DFT results

| formula | space group | case | functional | remark | energy of H2O's fragments side by side in r2SCAN [eV] |
|---|---|---|---|---|---|
| MoNiP2 | P63/mmc, #194 | (10-13) facet | r2SCAN meta-GGA | on (10−13), O next to Mo, H to P | -1.38 |
| WCoB | Pnma | (210) surface | r2SCAN meta-GGA | on (210), O next to W, H to B and W | -1.64 |
| Ta4Ru | R-3m, #166 | (11-20) facet | r2SCAN meta-GGA | on (11−20), next to Ta | -2.73 |
| Sc3Bi2Te | C2/m, #12 | (131) facet | r2SCAN meta-GGA | on (131), next to Sc | -0.98 |
| Hf2TiSi2 | P4/mbm | (211) surface | r2SCAN meta-GGA | on (211), next to Hf and Ti | -3.49 |
| HfNb6Mo2 | C2/m | (310) surface | r2SCAN meta-GGA | on (310), O next to Hf and Nb, H to Mo and Nb | -3.13 |
| AcAu3Si | I4mm, #107 | (112) facet | r2SCAN meta-GGA | on the Si side of (112), O next to Ac, H to Si | -1.60 |
| NbFeB3 | Cmcm, #63 | (131) facet | r2SCAN meta-GGA | on (131), O next to Nb, H to B and Fe | -0.87 |
| LiZrGe | P4/nmm, #129 | (001) facet | r2SCAN meta-GGA | on (001), O next to Li, H to Ge and Zr | -1.67 |
| MgHf3N4 | Cmmm, #65 | (100) facet | r2SCAN meta-GGA | on the MgHfN2 side of (100), O next to Hf, H to N | -1.32 |
| Tc3Ni | P63/mmc | (0001) surface | r2SCAN meta-GGA | on (0001), O next to Tc, H to Ni and Tc | -1.32 |
| ZrTaC2 | R-3m, #166 | (10-14) facet | r2SCAN meta-GGA | on (10−14), O next to Zr, H to C | -1.00 |
| HfTi5C4 | C2/m | (100) surface | r2SCAN meta-GGA | on (100), next to Ti | -3.24 |
| Fe3Ni12Ge | Im-3m | (111) surface | r2SCAN meta-GGA | on (111), O next to Fe and Ni, H to Ni | -1.49 |
| MnRuAs2 | Pmn21, #31 | (011) facet | r2SCAN meta-GGA | on the first side of (011), next to Mn | -0.05 |
| Ti6VGa5 | P2/m | (001) surface | r2SCAN meta-GGA | on (001), next to Ga and Ti | -1.80 |
| NiPd3 | Pm-3m | (111) surface | r2SCAN meta-GGA | on (111), next to Ni and Pd | -0.32 |
| TiV2N | P4/nmm, #129 | (001) facet | r2SCAN meta-GGA | on (001), O next to Ti, H to N | -0.42 |
| Hf2Ni2Pd | I4/mmm, #139 | (110) facet | r2SCAN meta-GGA | on (110), next to Hf | -2.94 |
| Hf4C3 | C2/m, #12 | (31-1) facet | r2SCAN meta-GGA | on (31−1), O next to Hf, H to C | -1.90 |
| YCoGe | Pnma, #62 | (101) facet | r2SCAN meta-GGA | on (101), next to Co and Y | -2.24 |
| HfCoSi | Pnma, #62 | (101) facet | r2SCAN meta-GGA | on (101), O next to Hf, H to Co and Hf | -2.83 |
| O-phase Ti2NbAl | - | (110) facet | r2SCAN meta-GGA | on (110), O next to Ti, H to Nb and Ti | -2.62 |
| ScTa2C3 | Immm | (010) surface | r2SCAN meta-GGA | on (010), O next to Sc, H to C | -0.78 |